First-principles data

| compound | symmetry | functional | result |
|---|---|---|---|
| AlF7Rb3 | P4/mbm | r²SCAN | Al-3p N(E_F) per eV per Al atom 0.002; F-2p N(E_F) per eV per F atom 1.48 |
| TaNb14Au | P4/mmm | r²SCAN | Ta-5d N(E_F) per eV per Ta atom 0.80; Nb-4d N(E_F) per eV per Nb atom 0.81; Au-5d N(E_F) per eV per Au atom 0.078 |
| AuSnV2 | I4/mmm | r²SCAN | V-3d N(E_F) per eV per V atom 0.66; Au-5d N(E_F) per eV per Au atom 0.076; Sn-5s N(E_F) per eV per Sn atom 0.016; Sn-5p N(E_F) per eV per Sn atom 0.14 |
| SmTe2 (samarium ditelluride) | P4/nmm | r2SCAN+rVV10 | Sm-5d N(E_F) per eV per Sm atom 0.12; Te-5s N(E_F) per eV per Te atom 0.011; Te-5p N(E_F) per eV per Te atom 0.18 |
| HoNi5Ge3 | Pnma | r²SCAN | Ho-5d N(E_F) per eV per Ho atom 0.51; Ni-3d N(E_F) per eV per Ni atom 0.47; Ge-4s N(E_F) per eV per Ge atom 0.021; Ge-4p N(E_F) per eV per Ge atom 0.30 |
| CoNi2Zn8 | Immm | r²SCAN | Co-3d N(E_F) per eV per Co atom 0.49; Ni-3d N(E_F) per eV per Ni atom 0.32; Zn-3d N(E_F) per eV per Zn atom 0.006 |
| CuMg3Rh2 | Cmmm | r²SCAN | Rh-4d N(E_F) per eV per Rh atom 0.19; Cu-3d N(E_F) per eV per Cu atom 0.022 |
| ZrTi4Ni2 | Cmmm | r²SCAN | Zr-4d N(E_F) per eV per Zr atom 2.00; Ti-3d N(E_F) per eV per Ti atom 0.95; Ni-3d N(E_F) per eV per Ni atom 0.30 |
| AgInSnZr | Pmmm | r²SCAN | Zr-4d N(E_F) per eV per Zr atom 0.75; Ag-4d N(E_F) per eV per Ag atom 0.040; In-5s N(E_F) per eV per In atom 0.065; In-5p N(E_F) per eV per In atom 0.20; Sn-5s N(E_F) per eV per Sn atom 0.051; Sn-5p N(E_F) per eV per Sn atom 0.18 |
| Y2PdZn | P4/mmm | r²SCAN | Y-4d N(E_F) per eV per Y atom 0.72; Pd-4d N(E_F) per eV per Pd atom 0.15; Zn-3d N(E_F) per eV per Zn atom 0.013 |
| BiZr2Se6 | C2/m | r2SCAN+rVV10 | Zr-4d N(E_F) per eV per Zr atom 0.077; Bi-6s N(E_F) per eV per Bi atom 0.081; Bi-6p N(E_F) per eV per Bi atom 0.040; Se-4p N(E_F) per eV per Se atom 0.38 |
| Ho (holmium) | Fm-3m | r²SCAN | Ho-5d N(E_F) per eV per Ho atom 1.23 |
| Ga5NiSc6 | Cmmm | r²SCAN | Sc-3d N(E_F) per eV per Sc atom 0.64; Ni-3d N(E_F) per eV per Ni atom 0.68; Ga-4s N(E_F) per eV per Ga atom 0.027; Ga-4p N(E_F) per eV per Ga atom 0.16 |
| La2Ag | I4/mmm | r²SCAN | La-5d N(E_F) per eV per La atom 1.08; La-4f N(E_F) per eV per La atom 0.11; Ag-4d N(E_F) per eV per Ag atom 0.072 |
| GaMnV2 | Immm | r²SCAN | V-3d N(E_F) per eV per V atom 1.08; Mn-3d N(E_F) per eV per Mn atom 0.62; Ga-4s N(E_F) per eV per Ga atom 0.028; Ga-4p N(E_F) per eV per Ga atom 0.34 |
| BaMgSi2Zn | I-4m2 | r²SCAN | Ba-5d N(E_F) per eV per Ba atom 0.19; Zn-3d N(E_F) per eV per Zn atom 0.005; Si-3p N(E_F) per eV per Si atom 0.17 |
| Cu2LiP2Yb | P-3m1 | r²SCAN | Yb-5d N(E_F) per eV per Yb atom 0.18; Yb-4f N(E_F) per eV per Yb atom 2.85; Cu-3d N(E_F) per eV per Cu atom 0.14; P-3p N(E_F) per eV per P atom 0.34 |
| Al3CuIr2Zr3 | P-62m | r²SCAN | Zr-4d N(E_F) per eV per Zr atom 0.43; Ir-5d N(E_F) per eV per Ir atom 0.40; Cu-3d N(E_F) per eV per Cu atom 0.053; Al-3p N(E_F) per eV per Al atom 0.19 |
| AgIn3La2Pt2Y | Amm2 | r²SCAN | In-5p N(E_F) per eV per In atom 0.51 |
| Al3Ta2 | C2/m | r²SCAN | Ta-5d N(E_F) per eV per Ta atom 0.62; Al-3p N(E_F) per eV per Al atom 0.16 |
| AuIn3Sr | I4mm | r²SCAN | Sr-4d N(E_F) per eV per Sr atom 0.34; Au-5d N(E_F) per eV per Au atom 0.075; In-5s N(E_F) per eV per In atom 0.059; In-5p N(E_F) per eV per In atom 0.37 |
| Br4Fr2Tl | I4/mmm | r2SCAN+rVV10 | Tl-6s N(E_F) per eV per Tl atom 0.33; Tl-6p N(E_F) per eV per Tl atom 0.048; Br-4p N(E_F) per eV per Br atom 0.12 |
| Mn2NiSe4 | Fd-3m | r²SCAN | Ni-3d N(E_F) per eV per Ni atom 1.16; Mn-3d N(E_F) per eV per Mn atom 0.25; Se-4p N(E_F) per eV per Se atom 0.37 |
| NiSc5Zn4 | P4/mmm | r²SCAN | Sc-3d N(E_F) per eV per Sc atom 0.99; Ni-3d N(E_F) per eV per Ni atom 0.42; Zn-3d N(E_F) per eV per Zn atom 0.019 |